Simulation summary

## Al2PAs (P3m1)
hybrid DFT (HSE06) results
calculated band gap: 2.34 eV

## Cu₂BiSb (P6̄m2, #187), under biaxial strain of -2% in the (0001) plane
DFT (PBE) results
average volume per atom: 20.4 A^3/atom